First-principles data

## alpha-Al2O3 (space group R-3c), interstitial Cu, charge +2, spin 1/2, about Ci symmetry, nucleus: Cu with 6 O at 1.93 to 2.06 Å and 2 Al at 2.25 Å, part of the defect and with the most spin
HSE06 results
remark: transition-metal guests' couplings missed their lab check; the orbital term is left out, and may be large
axial hyperfine parameter b of copper-63 (A∥ = a_iso + 2b): -279 MHz

## wurtzite ZnO (space group P63mc), Cu on Zn's site next to a vacancy of Zn, charge -2, spin 1/2, about Cs symmetry, nucleus: Cu with 4 O at 1.82 to 2.08 Å, part of the defect and with the most spin
PBEsol on HSE06 geometries results
remark: transition-metal guests' couplings missed their lab check; the orbital term is left out, and may be large
axial hyperfine parameter b of copper-63 (A∥ = a_iso + 2b): 198 MHz

## monoclinic HfO2 (space group P21/c), Cu on Hf's site, charge -1, spin 1, about C1 symmetry, nucleus: Cu with 6 O at 1.92 to 2.31 Å, part of the defect and with the most spin
DD-PBE0 on HSE06 geometries results
remark: transition-metal guests' couplings missed their lab check; the ground state is unsure; the orbital term is left out, and may be large
axial hyperfine parameter b of copper-63 (A∥ = a_iso + 2b): -17.7 MHz

## α-quartz SiO2, Cu at the Si position (Cu_Si), charge -1, spin 1, about C2 symmetry, nucleus: Cu with 4 O at 1.81 to 1.82 Å, part of the defect and with the most spin
PBEsol on HSE06 geometries results
remark: transition-metal guests' couplings missed their lab check; the orbital term is left out, and may be large
axial hyperfine parameter b of copper-63 (A∥ = a_iso + 2b): 48.1 MHz

## Si, Zn-Cu pair (Zn_Si–Cu_i), charge +1, spin 1, about C3v symmetry, nucleus: Cu with 1 Zn at 2.34 Å and 6 Si at 2.55 to 2.58 Å, part of the defect, 2.58 Å from the atom with the most spin
r2SCAN on HSE06 geometries results
remark: transition-metal guests' couplings missed their lab check; the ground state is unsure; probably depends on the cell's size; the orbital term is left out, and may be large
axial hyperfine parameter b of copper-63 (A∥ = a_iso + 2b): 3.66 MHz